Within RPBE ΔSCF on r2SCAN+rVV10 geometries, a Cl atom (bonded to Mo, and to Ru of the surface; one of 2 alike) of intact adsorbed MoCl5 on Ru(0001), with a quarter layer of O in hcp hollows (2×2) (coverage 0.99 per nm²) (remark: its lab check passed, but had no case like this; at best metastable, as a reacted form is lower) is found to have a Cl 2p3/2 binding energy (referenced to the Fermi level, calibrated to one measured line) of 198.21 eV.

Silicon on the nitrogen site in GaN (charge -1, atom: N with 4 Ga at 1.91 to 1.97 Å, 3.3 Å from the defect) was studied in DFT (r2SCAN), where its ground-state q_Bader(N) equals -1.61 e and its change in N Bader charge relative to the perfect crystal equals 0.00 e.

Within RPBE on rescaled r2SCAN geometries, an isolated 1.7 nm thick (001) slab of TiSi2 (Fddd) (a < b < c setting, 8 atomic planes, 300 K, I ∥ [100]) (remark: not checked against measurements) is found to have a conductance per unit width in the ballistic limit of 11.8 G₀/nm, a ballistic conductance per unit cross-sectional area of 0.532 ×10¹⁵ S/m², a ballistic conductance per unit area relative to bulk of 0.805 and a conductivity normalised by its bulk value at the same constant τ of 0.560.

Within HSE06 on r2SCAN+rVV10 geometries, ZB Al0.75Sc0.25N containing 4.17% gadolinium (cation basis) (unstressed, disorder represented by a single Al34Sc12Gd2N48 quasirandom cell) (remark: not checked against measurements) is found to have a relative energy with respect to the wurtzite phase of 117.2 meV per formula unit.